Simulation summary

compound, case, theory, remark, "E_seg at the most stable segregation site, relative to a substitutional site in bulk WSi₂ (negative if bound) [eV]"
P substituting for W at the (103)[010] symmetric tilt grain boundary in C11b WSi2, one solute atom per 1.00 nm², RPBE, not checked against measurements, -1.43